DFT results

crystal; space group; system; method; remark; result
Ga3N2P; P3m1; -; optB86b-vdW; -; calculated band gap 0.0 eV
CoNi3Si8; P4/mmm; +2% biaxial strain in the (001) plane; GGA-PBE; -; "a-axis lattice constant 3.911 Å; c 10.53 Å; mass density 4.739 g cm⁻³; mean NN distance 2.344 Å; d_min(Co–first shell) 2.343 Å; distance from Co to its farthest first-shell neighbor 2.343 Å"
TaSi; Pnma; -; r²SCAN; -; volume 15 A^3/atom
cubic perovskite cesium cadmium fluoride; -; biaxially strained by -0.8% in the (001) plane; GGA-PBE; -; "energy relative to the unstrained structure 1.188 meV atom⁻¹; mean biaxial stress (tension positive) -0.871 GPa"
211 MAX phase Nb2AlC; -; -; GGA-PBEsol; -; near-Fermi-level density of states (DOS, window half-width ≈ 0.2 eV) 0.396 states/eV per atom
CoNi2AgAl4; Pmmm; -; GGA-PBEsol; -; volume 13 A^3/atom
LiCaBi; F-43m; -; GGA-PBEsol; -; "hole effective mass (harmonic mean over directions) 1.096 m₀; Hill shear modulus 13.52 GPa; Hill-averaged Young's modulus 35.13 GPa; elastic stiffness coefficient c11 50.47 GPa; elastic stiffness coefficient c12 18.61 GPa"
NaAgCr2F8; Immm; -; GGA-PBEsol; -; enthalpy of formation -2.3 eV per atom
Mg4OsN4; P-43m; -; GGA-PBE; doubtful: it includes the strain energy of another functional's geometry; enthalpy of formation 0.2 eV per atom
TaAg; Cmmm; -; GGA-PBE; -; "a-axis lattice constant 3.195 Å; unit-cell edge length b 4.501 Å; c 4.967 Å; mass density 13.43 g cm⁻³; mean NN distance 2.760 Å"
Zr2Ni; I4/mcm; -1.2% biaxial strain in the (001) plane; DFT-LDA; -; out-of-plane strain ε⊥ for the (001) orientation 1.315 %
Ba2TiSnO6; P4/mmm; -; r²SCAN; -; volume 13 A^3/atom